formula & space group & functional & result \\
\hline
Zr12AgZn3 & #123 & r2SCAN & bare plasma frequency ωpl 2.86 eV; root mean square (RMS) electron velocity on the Fermi surface 2.98 ×10⁵ m/s; electrical resistivity times electron MFP 19.8 ×10⁻¹⁶ Ω m²; smallest intraband plasma frequency 2.50 eV; maximum plasma energy ħω_p 3.03 eV; resistivity × MFP along the best axis 17.9 ×10⁻¹⁶ Ω m² \\
La3Ag4Ga2 & #12 & r2SCAN & compression modulus 60 GPa \\
Ra5CmO6 & #12 & r2SCAN & total magnetic moment 0.00 μB per formula unit \\
RbNaHfCl6 & #163 & HSE06 & theoretical minimum direct energy gap 5.84 eV; theoretical fundamental gap including spin–orbit effects 5.75 eV; theoretical direct band gap with SOC 5.75 eV \\
CaC8O4F4·4H2O & #11 & r²SCAN+rVV10 & G 13.2 GPa; Young's modulus of elasticity 35.1 GPa; Poisson ratio (ν) 0.33; calculated density 2.18 g/cm³; bulk modulus (K) 29.9 GPa; universal anisotropic index 3.0 \\
YMgRh4Al2 & #123 & r2SCAN & interband contribution to ε2 at 0.5 eV 27; interband contribution to ε2 at 0.75 eV 31; interband contribution to ε2 at 1 eV 31; interband contribution to ε2 at 1.25 eV 30; interband contribution to ε2 at 1.5 eV 24; interband contribution to ε2 at 2 eV 21 \\
Cs2HgSiCl6 & #225 & r²SCAN+rVV10 & Si–Cl nearest-neighbor distance 2.23 angstrom; Hg–Cl nearest-neighbor distance 3.12 angstrom; Cs–Cl nearest-neighbor distance 3.81 angstrom \\
CaLaSn2 & #38 & r2SCAN & CIELAB lightness 72; redness (a*) 3; b* -6; CIELAB chroma C* 7 \\
NaPbF5 & #15 & r2SCAN & effective mass of holes at 8° to the a-axis 6.2 m_e; b-axis hole mass mh,b 10 m_e; hole effective mass at 8° from the normal to the ab plane 44 m_e \\
ScMgCu2 & #225 & r2SCAN & Sc 3d partial density of states at the Fermi level per eV per Sc atom 1.20; Cu 3d partial density of states at the Fermi level per eV per Cu atom 0.10 \\
LaInBi3 & #11 & r²SCAN+rVV10 & density of states at the Fermi level with spin-orbit coupling 0.36 per eV per atom \\
SrSnV2O8 & #164 & r2SCAN & O 2p electron count per atom (filled states) 4.9; normalized first moment of the occupied O 2p projected density of states about the VBM -1.96 eV \\
YZn6Ga2 & #123 & r2SCAN & formation enthalpy -0.25 eV atom⁻¹ \\
CsK2Ag3Sb2 & #166 & r²SCAN+rVV10 & theoretical direct band gap with SOC 1.14 eV \\
HfVN & #129 & r2SCAN & G 158 GPa; Young's modulus of elasticity 390 GPa; Poisson ratio (ν) 0.24; calculated density 10.9 g/cm³; bulk modulus (K) 247 GPa; universal anisotropic index 0.08 \\
Sc6PtAl3 & #11 & r2SCAN & formation enthalpy -0.55 eV atom⁻¹ \\
LiYb4AuO8 & Cmmm & r2SCAN & conduction-band effective mass 25.00 m_e \\
La6CuTe5 & #12 & r²SCAN+rVV10 & La–Cu nearest-neighbor distance 3.02 angstrom; La–Te nearest-neighbor distance 3.21 angstrom \\
Cs2LaTa6O3Br15 & #163 & r²SCAN+rVV10 & E(VB) − E(VB−1) 0.00 eV \\
Ca2YMgTe4 & #10 & r²SCAN+rVV10 & interband contribution to ε2 at 3 eV 1.3; interband contribution to ε2 at 5 eV 11 \\
LiTlThS3 & #63 & r²SCAN+rVV10 & volume 25.1 Å³/atom \\
ScZr2Cu & #139 & r2SCAN & compression modulus 92 GPa \\
Zn2AlCr3Se8 & #166 & r2SCAN & bulk/shear modulus ratio 2.00; longitudinal elastic wave velocity (vl) 4.91 km/s; vt 2.69 km/s; average speed of sound 3.00 km/s; Debye temp. 324 K; minimum lattice thermal conductivity 0.75 W/(m·K) \\
TiNb6Pt & Amm2 & r2SCAN & volume 17.3 Å³/atom \\